## ordered AlAs0.5Sb0.5 (No. 115)
DFT (r2SCAN) results
directional harmonic mean hole mass ⟨1/mh*⟩⁻¹: 0.222 mₑ

## Si6Ge5Sn (No. 156)
rev-vdW-DF2 results
calculated band gap: 0.00 eV